Calculated properties

We ran r2SCAN meta-GGA on In1 Na1 Se1 Te1 [#160] and found that its formation energy from the elements is -0.80 eV per atom.